DFT results

We ran DFT (r2SCAN) on Zr$_2$C (R$\bar{3}$m, No. 166) and found that its interband ε2 (0.5 eV) is 24, its interband ε2 (0.75 eV) is 30, its interband ε2 (1 eV) is 32, its interband ε2 (1.25 eV) is 23, its interband ε2 (1.5 eV) is 21 and its interband ε2 (2 eV) is 12. We ran DFT (r2SCAN) on Sn$_2$CoHf$_6$ (P$\bar{6}$2m, No. 189) and found that its interband ε2 (3 eV) is 12 and its interband ε2 (5 eV) is 10. We ran DFT (r2SCAN) on ZrMg$_4$ (I4/mmm, No. 139) and found that its interband ε2 (0.5 eV) is 33, its interband ε2 (0.75 eV) is 35, its interband ε2 (1 eV) is 48, its interband ε2 (1.25 eV) is 55, its interband ε2 (1.5 eV) is 46 and its interband ε2 (2 eV) is 34. We ran r²SCAN+rVV10 on IrAg$_3$I$_2$Cl$_6$ (C2/m, No. 12) and found that its interband ε2 (3 eV) is 1.6 and its interband ε2 (5 eV) is 2.9. We ran DFT (r2SCAN) on Y2ScCu2 (P4/mbm) and found that its interband ε2 (0.5 eV) is 99, its interband ε2 (0.75 eV) is 59, its interband ε2 (1 eV) is 46, its interband ε2 (1.25 eV) is 28, its interband ε2 (1.5 eV) is 17 and its interband ε2 (2 eV) is 9.5. We ran DFT (r2SCAN) on AgTiZr$_2$C (P4/mmm, No. 123) and found that its interband ε2 (3 eV) is 13 and its interband ε2 (5 eV) is 10. We ran DFT (r2SCAN) on BaZnGa3 (I-4m2) and found that its interband ε2 (0.5 eV) is 69, its interband ε2 (0.75 eV) is 26, its interband ε2 (1 eV) is 15, its interband ε2 (1.25 eV) is 15, its interband ε2 (1.5 eV) is 18 and its interband ε2 (2 eV) is 26. We ran r²SCAN+rVV10 on Zr$_2$BCl$_2$ (R$\bar{3}$m, No. 166) and found that its interband ε2 (3 eV) is 4.5 and its interband ε2 (5 eV) is 7.6. When Ag$_3$O (P2$_1$/m, No. 11) is calculated with DFT (r2SCAN), the interband ε2 (3 eV) is 7.5 and the interband ε2 (5 eV) is 5.1. We ran DFT (r2SCAN) on InMg$_2$Ca$_3$ (Cmmm, No. 65) and found that its interband ε2 (0.5 eV) is 54, its interband ε2 (0.75 eV) is 18, its interband ε2 (1 eV) is 6.6, its interband ε2 (1.25 eV) is 7.2, its interband ε2 (1.5 eV) is 10 and its interband ε2 (2 eV) is 15. We ran DFT (r2SCAN) on Ca$_3$Si$_4$ (Immm, No. 71) and found that its interband ε2 (3 eV) is 14 and its interband ε2 (5 eV) is 7.9. We ran DFT (r2SCAN) on Au$_3$Pd (Pmmn, No. 59) and found that its interband ε2 (0.5 eV) is 40, its interband ε2 (0.75 eV) is 11, its interband ε2 (1 eV) is 8.4, its interband ε2 (1.25 eV) is 13, its interband ε2 (1.5 eV) is 16 and its interband ε2 (2 eV) is 14.